## pristine copper (111) substrate, surface Cu atom (bonded to 9 Cu, and to Hf of the adsorbate; level with the adsorbate-free surface's top heavy atom; one of 2 alike) beside intact adsorbed Hf(OtBu)4, θ = 0.67 nm⁻²
PBEsol ΔSCF on r²SCAN+rVV10 geometries results
remark: its lab check passed, but had no case like this
core-level Cu 2p3/2 binding energy (from the Fermi level, calibrated to one measured line): 932.76 eV
core-level Cu 2p3/2 binding-energy shift (relative to the substrate's own line): -0.05 eV